Calculated properties

When the pre-reactive complex for gas-phase ligand exchange between ZrH3Cl and SiH4 to form ZrH4 and SiH3Cl (S = 0) is calculated with ωB97X-D3(BJ), the Si-Cl bond distance (bond that forms during the reaction) is 4.86 Å and the MBO of the Si–Cl bond that forms in the reaction is 0.00.

When the aqueous conversion of [Zn(C5H7NO4)(H2O)3] (trigonal bipyramidal, singlet, ligand bound by 1 amine N and 1 carboxyl O) to [Zn(C5H7NO4)(H2O)] (tetrahedral, singlet, ligand bound by 1 amine N and 2 carboxyl O) (balanced by liquid water; ligand, in any protonation state: L-glutamate) is calculated with ωB97M-V/SMD//B3LYP-D4 with no outer waters (remark: not checked against measurements), the standard free energy change ΔG° at 25 °C is -4.5 kJ mol⁻¹.

When the aqueous cleavage of the Si-O bond of SiF3-OSi(OH)3 (a cluster model of SiO2) by H3PO4 (6 further explicit waters, etchant at 1 mol/L, associative path) is calculated with LC-ωPBE-D3(BJ)/SMD//B3LYP-D4 (remark: this method missed its lab check; the change with temperature is unreliable; a lower path may exist), the log10 of the reaction rate per bond in 1/s from the Eyring equation at 80 °C with 1 M etchant is 5.1 and the log10 of the reaction rate per bond in 1/s from the Eyring equation at 160 °C with 1 M etchant is 4.3.

When an O atom (bonded to 3 Ga; 3.89 Å from the defect) at an O vacancy holding two H (charge +2; as one H on metal and a hydroxyl; the missing O was bonded to 3 Ga; nearest metals Ga at 1.7 Å, Ga at 2.1 Å, Ga at 2.9 Å, Ga at 3.3 Å and Ga at 3.4 Å) in amorphous Ga2O3 is calculated with HSE06 on r²SCAN geometries (remark: such values missed their lab check; a learned potential made the glass), the ¹⁷O quadrupole coupling constant (C_Q) is 5.63 MHz.

We ran rev-vdW-DF2 on Sn_3 on Si(111):CH3, one CH3 per outermost Si atom (unreacted adsorbed state) (remark: the same calculation in r2SCAN+rVV10 missed its lab check; may include a change of the surface itself) and found that its E(heaped or upright) − E(flat-lying) is 0.01 eV.

When a C atom (in CO; bonded to O, and to Al of the surface) of the adsorbed product of the step CoCp(CO)2 → Co(C5H5)(CO)* + CO* on clean (111) surface of aluminum (adsorbed at a surface density of 0.91 × 10¹⁴ per cm²) is calculated with PBEsol ΔSCF on r²SCAN+rVV10 geometries (remark: not checked against measurements; the product may have lower forms), the C 1s binding energy plus the adsorbate-free surface's work function, minus the 1s binding energy of C bonded to O and Co in gas-phase CoCp(CO)2 is -3.02 eV.

We ran DFT (PBEsol) on vacancy-mediated Au diffusion on the Pt sublattice in Pt (path: the lowest for long-range travel) and found that its Em is 1.36 eV.

When the band of the O-H stretch of hydrogen-bonded OH bonded to Si (one mode per cell) at the reacting site after the step O-HfCl3* + iPrOH → O-HfCl2(OiPr)* + HCl (earlier: HfCl4 binds at O-H and loses Cl as HCl) on SiO2(101) (α-cristobalite, 4.9 single silanols/nm²) (cell area 1.6 nm²) is calculated with r²SCAN+rVV10 (remark: such values missed their lab check in r2SCAN+rVV10; the product may have lower forms; rough for a hydrogen-bonded group), the Morse-corrected vibrational frequency is 3337 cm⁻¹.

When substitutional Zn in cubic diamond (C) (charge 0, spin 1, about C2v symmetry, nucleus: C with 4 C at 1.53 to 1.55 Å, 4.53 Å from the atom with the most spin, mean of 4 alike) is calculated with r²SCAN on HSE06 geometries (remark: in a test radical the isotropic part was over 25% off the all-electron value), the carbon-13 contact hyperfine coupling is 6.12 MHz and the ¹³C anisotropic hyperfine parameter b (A∥ = a + 2b) is 1.24 MHz.

When wurtzite Al0.75Sc0.25N co-doped with Zn (8.33% of cation sites) and Zr (8.33% of cation sites) (0 GPa, one Al28Sc12Zr4Zn4N48 quasirandom supercell, spatially uniform +P to −P switching through P6_3/mmc) is calculated with r2SCAN meta-GGA (remark: the same calculation in r2SCAN+rVV10 missed its lab check; real films switch at far lower fields), the intrinsic coercive field from the maximum slope of the switching path, forward is 12.8 MV/cm and the intrinsic coercive field from the maximum slope of the switching path, backward is 12.2 MV/cm.

We ran r2SCAN meta-GGA on a Si vacancy with added 4 H near the interface of HfO2 on Si(001) (3.1 Å into the silicon from its upper (001) interface with HfO2 (interface 1)) (remark: one site in one model; includes a wider rearrangement of the stack; its rebonding leaves an atom further out short of a bond; not checked against measurements) and found that its binding energy relative to 4 atomic H (positive if bound), Fermi level at the center of the Si bandgap is 11.68 eV.

When HCOOH(ads) → HCOO(ads) + H(ads) on acetylacetonate-covered Ru(0001) (2.5 ligands/nm²) (1.59 nm² cell, acac: acetylacetonate) is calculated with rev-vdW-DF2, the r(O···H) of the scissile bond in the transition structure is 1.32 Å, the imaginary frequency of the transition state (magnitude, rigid slab) is 1089 cm⁻¹, the q_ads(TS), net Bader charge is -0.36 e and the ZPE correction to Ea,fwd is -0.18 eV.

When 2H-WSe2 (P63/mmc) with F on 6.25% of the Se sites (2.0×10²¹ cm⁻³) (bulk layered crystal, periodic array of neutral dopants, at the undoped r2SCAN+rVV10 lattice, site symmetry m, no spin-orbit coupling) is calculated with LAK on r²SCAN+rVV10 geometries (remark: not checked against measurements; another form is close in energy, and other methods may prefer it), the shift ΔE of the lowest CBM-derived majority-spin level upon doping is -0.072 eV, the spectral weight of the lowest majority-spin level of the split conduction band minimum is 45 %, the majority-spin energy shift due to doping of the second-lowest-lying level of the split conduction band bottom is 0.140 eV, the percentage spectral weight of the second-lowest split CBM level, majority-spin channel is 22 %, the majority-spin ΔECB of the third-lowest split conduction band edge level on doping is 0.279 eV and the SW of the third-lowest conduction-band-edge sublevel, majority spin is 15 %.

We ran HISS on interstitial H in amorphous In-Sn-Zn oxide (In:Sn:Zn = 3:1:2) (145-atom sample no. 2) (remark: a learned potential made the glass; not checked against measurements) and found that its energy below the CB edge at which the formation energies of the most stable +1 site and the most stable -1 site cross (hydride only for charge -1) is -0.79 eV and its CTL (+1/-1) depth from the CBM, most stable site at each charge is -0.42 eV.

When an orthorhombic (Pca2_1) HfO2(001) ferroelectric capacitor with Ti-terminated TiN(111) electrodes at zero bias (8 cation planes thick, rock-salt TiN strained to fit the film, abrupt single-domain model, polarization counted from cubic fluorite, with 1/2 O added for each outermost cation at its top interface, polarized toward the top interface) is calculated with LDA on r²SCAN+rVV10 geometries (remark: not checked against measurements; includes any change in the interface's reconstruction), the formation energy of the O-rich interface from the stoichiometric one, referenced to O2 at 0 K without correction is -6.03 eV per O added.

When an O atom (neighbours Ga at 1.91 Å (which has 5 O), Ga at 1.93 Å (4 O), In at 2.21 Å (6 O), In at 2.35 Å (5 O); 2.06 Å from the defect) at an O vacancy (charge +2; the missing O was bonded to 1 In and 2 Ga; nearest metals In at 1.9 Å, Ga at 2.0 Å, Ga at 2.1 Å, In at 3.3 Å and In at 3.4 Å) in a-In-Ga-O (cation ratio In:Ga = 1:2) (1 eV broadening, energies calibrated against the measured ZnO peak) is calculated with LAK with a full core hole on r²SCAN geometries (remark: such values missed their lab check; a learned potential made the glass; includes a lasting rearrangement of the glass), the O K-edge absorption onset at a cross section of 0.25 Mb is 532.56 eV, the normalized first moment of the O K-edge XAS spectrum over 528–548 eV is 538.59 eV, the O K-edge XANES peak energy (peak 1 of 2) is 534.6 eV and the position of the 2nd of 2 oxygen K-edge absorption peaks is 536.7 eV.

When an N atom (in C6H18N3Sn; bonded to 2 C and Sn, and to Cu of the surface) of reacted Sn(NMe2)4 (split into C6H18N3Sn (on Cu) and C2H6N (on Cu)) on clean (111) surface of copper (adsorbed at a surface density of 0.67 × 10¹⁴ per cm²) is calculated with RPBE ΔSCF on r²SCAN+rVV10 geometries (remark: its lab check passed, but had no case like this; other products may be lower), the N 1s core-level binding energy (CLBE, Fermi-level reference, aligned to one measured peak) is 397.96 eV.

We ran DD-r²SCAN on a pair made of substitutional S on the O site and a H interstitial defect in m-HfO2 (O site with Hf coordination number 3 and average bond distance 2.08 Å, supercell moment 0 μB for charge +3, 1 μB for charge +2) (remark: it has rearranged away from the named sites; a lower electronic state was found; one charge is never the lowest (negative U); such values missed their lab check) and found that its vertical emission energy for radiative electron capture at charge state +3 is 1.51 eV and its vertical photoionization energy for electron emission from charge state +2 is 6.42 eV.

When the Si–C bond-breaking reaction between H2O and the organosilicate low-k model compound Si(CH3)(OH)2-CH3 in the aqueous phase (microsolvated by 3 additional waters, in pure water, direct adduct-free channel, not the lowest channel located) is calculated with DLPNO-CCSD(T)/CBS//B3LYP-D4 plus ωB97M-V/SMD solvation (remark: this method missed its lab check), the Gibbs free energy of activation ΔG‡ at 25 °C for the greatest climb from the reactants or any previously reached minimum is 230.8 kJ mol⁻¹.

When an interstitial N2 molecule in amorphous In-Ga-Zn oxide (In:Ga:Zn = 2:3:1) (averaged over sites bordering voids) is calculated with HSE06 (relaxed in HSE06) (remark: a learned potential made the glass; not checked against measurements; a lower hop is often missed; one hop doesn't show how mobile it is), the lowest Em (single N2 hop, q = 0) is 2.12 eV.

When the gas-phase reaction Rh(hfac)(CO)2 + AlH(CH3)2 → RhH(CO)2 + Al(hfac)(CH3)2 (hfac: hexafluoroacetylacetonate) is calculated with transition-state theory with Eckart tunneling on ωB97M-V//ωB97X-D3(BJ) (remark: not checked against measurements; overstated, as the saddle lies below the reactants), the log10 of the fraction of collisions leading to reaction at 100 °C (high-pressure limit) is -2.2, the log10 of the fraction of collisions leading to reaction at 200 °C (high-pressure limit) is -3.0, the log10 of the fraction of collisions leading to reaction at 300 °C (high-pressure limit) is -3.5 and the log10 of the fraction of collisions leading to reaction at 400 °C (high-pressure limit) is -3.8.

When the reaction Mo(CH2CHCH2)4* → Mo(CH2CHCH2)3* + CH2CHCH2* on Mo(110) precovered with 11.4 O per nm² (1.75 nm² cell) is calculated with r²SCAN+rVV10//rev-vdW-DF2 (remark: the same calculation in rev-vdW-DF2 missed its lab check on clean surfaces' barriers; the layer has a lower arrangement that the search missed), the energy barrier for the surface reaction from the adsorbed initial state is 1.47 eV and the energy of the activated complex relative to the reactant in the gas phase is 0.13 eV.

When the recoil ejection of F from the surface of fluorinated α-Al2O3(0001) (15.3 bridging F nm⁻²) (single trajectory, 13.18 eV given to the F on top of the slab (2 F-Al bonds to the surface), directed 50° off the outward normal along a random unobstructed azimuth, 1.37 nm² lateral cell, 0 K) is calculated with r²SCAN molecular dynamics, the sphere-integrated magnetic moment on the F after 7.28 fs is 0.00 Bohr magnetons, the sphere-integrated magnetic moment on the F after 15.13 fs is 0.00 Bohr magnetons, the sphere-integrated magnetic moment on the F after 23.52 fs is 0.00 Bohr magnetons, the sphere-integrated magnetic moment on the F after 31.73 fs is 0.00 Bohr magnetons, the sphere-integrated magnetic moment on the F after 42.78 fs is 0.21 Bohr magnetons and the sphere-integrated magnetic moment on the F after 53.5 fs is 0.28 Bohr magnetons.

We ran rev-vdW-DF2 on the reaction Al(CH3CH(CH2)CH3)3* → Al(CH3CH(CH2)CH3)2* + CH3CH(CH2)CH3* on Al-terminated RuAl(100) precovered with 3.7 Cl per nm² (1.61 nm² cell) (remark: this method missed its lab check on clean surfaces' barriers) and found that its energy barrier for the surface reaction from the adsorbed initial state is 0.70 eV, its energy of the activated complex relative to the reactant in the gas phase is -1.32 eV and its transition-state energy relative to that on the clean surface, both referenced to the gas phase is -0.34 eV.

We ran r2SCAN meta-GGA on H interstitial in an amorphous In-Ge mixed oxide (In:Ge = 5:1 by moles of metal) (structure 5, 155 atoms per cell, EF = EC, μ = ½E(H2)) (remark: a learned potential made the glass; not checked against measurements) and found that its min. E_f over sites (charge state +1) is -1.62 eV and its energy of formation at the most favourable site (charge -1, only the hydride included at -1) is 1.20 eV.

When interstitial H in amorphous In-Si-Zn oxide (In:Si:Zn = 3:1:2) (145-atom sample no. 4, Fermi level at the conduction band minimum, against ½H2) is calculated with r2SCAN meta-GGA (remark: a learned potential made the glass; the activation energy is too high, to judge by measurements on In-Ga-Zn oxides), the E_form,min + E_mig (long-range), charge +1 is 0.10 eV.

We ran r2SCAN meta-GGA on an O atom (bonded to 3 Ga; 3.29 Å from the defect) at an O vacancy holding one H (charge -1; as H on metal; the missing O was bonded to 3 Ga; nearest metals Ga at 1.8 Å, Ga at 1.8 Å, Ga at 2.0 Å, Ga at 3.3 Å and Ga at 3.6 Å) in a-In-Ga-O (cation ratio In:Ga = 1:5) (remark: not checked against measurements; a learned potential made the glass; metals trap two of the electrons, and in HSE06 such forms are almost never as stable as charge +1; without the cell's charged background, about 0.2 eV higher per unit of positive charge; with the core hole its sign may differ) and found that its initial-state oxygen 1s core-electron binding energy minus its mean value in the film without defects is -0.21 eV and its O 1s binding energy shift without final-state effects, relative to the same atom in the absence of the defect is -0.29 eV.

We ran transition-state theory on HSE06-D3(BJ)//r²SCAN+rVV10 on the etch step (*Ge)GeCl3 → *GeCl + GeCl2(g) (GeCl2 leaving; once the site has reacted with 2 HCl) on (100) germanium with a 2×1 dimer reconstruction and every dimer atom singly H-terminated (1.28 nm² surface cell) (remark: r2SCAN+rVV10 missed its lab check on barriers; the products lie above the transition state) and found that its log10 rate constant for passage through the transition state (s⁻¹, T = 25 °C) is -1.3, its log10 rate constant for passage through the transition state (s⁻¹, T = 250 °C) is 5.0 and its log10 rate constant for passage through the transition state (s⁻¹, T = 600 °C) is 8.4.

When the reaction HCOOH* → CHOH* + O* on Ir(211) precovered with 1.6 (EtCp) per nm² (1.82 nm² cell) is calculated with RPBE//rev-vdW-DF2, the energy barrier for the surface reaction from the adsorbed initial state is 0.74 eV and the reverse barrier height, Eb,rev, from products at infinite separation on the surface is 1.51 eV.

When the pre-reactive complex for the protonolysis reaction AlCl3 + CH3SH → Al(CH3S)Cl2 + HCl in the gas phase (S = 0) is calculated with r²SCAN-D4//ωB97X-D3(BJ) (remark: not checked against measurements), the enthalpy at 298 K with respect to the infinitely separated reactants is -102.7 kJ mol⁻¹.

When the transition state for the gas-phase ligand-exchange reaction Ti(CH3)Cl3 + Al(C2H5)3 → Ti(C2H5)Cl3 + Al(C2H5)2(CH3) (singlet channel, step 1 out of 2) is calculated with ωB97X-D3(BJ), the d(Ti–C) for the bond broken by the reaction is 2.06 Å, the Mayer bond order (MBO) of the Ti–C bond cleaved during the reaction is 1.12, the d(Al–C) for the bond broken by the reaction is 1.97 Å, the Mayer bond order (MBO) of the Al–C bond cleaved during the reaction is 0.98, the Ti-C bond distance (bond that forms during the reaction) is 3.09 Å and the MBO of the Ti–C bond that forms in the reaction is 0.12.

We ran ωB97M-V//ωB97X-D3(BJ) on the reactant complex of the gas-phase protolysis Pt(CH3)CpF2 + HF → PtCpF3 + CH4 (S = 0) (remark: not checked against measurements) and found that its enthalpy at 298 K with respect to the infinitely separated reactants is -66.5 kJ mol⁻¹.